Q: What does r²SCAN-D4/SMD//B3LYP-D4 give for aqueous-phase Si–O bond scission by H3PO4 + H3O⁺ in the SiO2 model cluster Si(OSiH3)F2-OSiH3 (3 additional explicit water molecules, 1 M preassociated etchant, associative pathway) (remark: this method missed its lab check; the change with temperature is unreliable)?
A: The log₁₀(k_TST/s⁻¹) per bond (80 °C, [preassociated etchant] = 1 M) is 0.6 and the log₁₀(k_TST/s⁻¹) per bond (160 °C, [preassociated etchant] = 1 M) is 0.9.

Task: estimate the PBE0-D3(BJ)/SMD//B3LYP-D4 result for the aqueous cleavage of the Si-Si bond of Si(OH)-Si at a corner of a ten-atom cage cut from silicon and capped with H, as on a (111) face (a cluster model of silicon) by HF with H3O⁺ (3 additional explicit water molecules, 1 M preassociated etchant, associative pathway) (remark: this method missed its lab check; the change with temperature is unreliable; a lower path may exist).
Answer: log₁₀(k_TST/s⁻¹) per bond (80 °C, [preassociated etchant] = 1 M) -5.8